| Compound | System | Functional | Remark | Lasting energy change (of the relaxed slab and whatever left it, at rest, over the untouched slab and the free projectile) [eV] |
|---|---|---|---|---|
| Si(100)-(2×1) surface with all dimers doubly occupied by Br (one per dimer atom) | one impact of a neutral 15 eV Ar atom, incident along the normal, on a line that passes 0.93 Å from Br 2.1 Å above the top and 0.70 Å from Si at the top, slab at 0 K | PBEsol on r2SCAN geometries | not checked against measurements; one trajectory, not a mean | 2.83 |
| fluorinated monoclinic HfO2(-111) surface with 18.3 F atoms per nm² | one impact of a neutral 15 eV Ar atom, incident along the normal, aimed at a point 0.1 Å from the highest atom, which is F, on a line that passes 0.08 Å from F 1.8 Å above the top and 0.69 Å from Hf at the top, slab at 0 K | r2SCAN+rVV10 on r2SCAN geometries | not checked against measurements; one trajectory, not a mean | 1.35 |